DFT results

Compound; Symmetry; System; experiment; Method; Remark; Result
Si2CGe; #156; -; -; PBEsol; -; mean density of states in a window of roughly ±0.2 eV centred on E_F 0.262 states/eV per atom
Hf2Nb3; Fmmm; +1.5% biaxial strain in the (100) plane; -; MS2; -; mean density of states in a window of roughly ±0.2 eV centred on E_F 1.552 states/eV per atom
InGa2As2Sb; #156; -; -; PBE+D3; doubtful; mean density of states in a window of roughly ±0.2 eV centred on E_F 0.025 states/eV per atom
CrCdSTe; P3m1; -; -; PBE; -; "mean density of states in a window of roughly ±0.2 eV centred on E_F 0.554 states/eV per atom; mean Fermi velocity ⟨v_F⟩ 3.461 10⁵ m/s; spin polarisation near the Fermi level 0.66 %; largest local spin magnetic moment μ_spin 2.989 μB"
AlB2-type YB2; P6/mmm; -; -; r2SCAN; -; "mean density of states in a window of roughly ±0.2 eV centred on E_F 0.285 states/eV per atom; mean Fermi velocity ⟨v_F⟩ 6.515 10⁵ m/s; Hill shear modulus 157.7 GPa; VRH-averaged elastic modulus E 360.0 GPa; elastic tensor component C11 370.4 GPa; elastic tensor component C12 48.58 GPa"
TiAlN2; P3m1; -; Ti0.5Al0.5N (alloy): Young's modulus = 450 GPa (film, sputtered coating, approximate value, residual stress -1.5 GPa); PBEsol; -; "mean density of states in a window of roughly ±0.2 eV centred on E_F 0.214 states/eV per atom; Hill shear modulus 85.77 GPa; VRH-averaged elastic modulus E 225.4 GPa; elastic tensor component C11 331.9 GPa; elastic tensor component C12 151.5 GPa; elastic tensor component C13 136.0 GPa"
BaCuSnSe4; I4mm; -; -; SCAN; -; mean density of states in a window of roughly ±0.2 eV centred on E_F 0.588 states/eV per atom
Ca4Bi2PN; #38; with the lattice vectors of Sr4Bi2PN; -; r2SCAN+SOC; -; mean density of states in a window of roughly ±0.2 eV centred on E_F 0.232 states/eV per atom
NiAl2; #225; -; -; r2SCAN; -; "mean density of states in a window of roughly ±0.2 eV centred on E_F 0.413 states/eV per atom; mean Fermi velocity ⟨v_F⟩ 9.315 10⁵ m/s"
TaWS2Se2; #156; biaxially strained by -1.2% in the (0001) plane; -; PBE+D3(BJ); -; "mean density of states in a window of roughly ±0.2 eV centred on E_F 0.434 states/eV per atom; strain energy 4.568 meV atom⁻¹; ⟨σ_∥⟩ (tension positive) -3.097 GPa"
YP2; P6/mmm; -; -; rSCAN; -; "mean density of states in a window of roughly ±0.2 eV centred on E_F 0.364 states/eV per atom; mean Fermi velocity ⟨v_F⟩ 10.26 10⁵ m/s"
MnFeNi; P3m1; -1.5% uniaxial strain along [0001]; -; PBEsol; -; "mean density of states in a window of roughly ±0.2 eV centred on E_F 1.252 states/eV per atom; mean Fermi velocity ⟨v_F⟩ 2.840 10⁵ m/s; strain energy 3.977 meV atom⁻¹; uniaxial tensile stress (negative in compression) -8.012 GPa"
KHgCl3; #221; with the lattice vectors of KCdCl3; -; WC; -; mean density of states in a window of roughly ±0.2 eV centred on E_F 0.093 states/eV per atom
ReSTe; #160; -; -; LDA; -; "mean density of states in a window of roughly ±0.2 eV centred on E_F 0.736 states/eV per atom; mean Fermi velocity ⟨v_F⟩ 3.285 10⁵ m/s"
face-centered cubic Rh; -; -; -; LDA; -; "mean density of states in a window of roughly ±0.2 eV centred on E_F 1.287 states/eV per atom; mean Fermi velocity ⟨v_F⟩ 6.202 10⁵ m/s"
Ti2CTe2; #139; with the lattice vectors of Hf2CTe2; -; rev-vdW-DF2; -; "mean density of states in a window of roughly ±0.2 eV centred on E_F 0.961 states/eV per atom; spin polarisation near the Fermi level 23.76 %; largest local spin magnetic moment μ_spin 0.098 μB"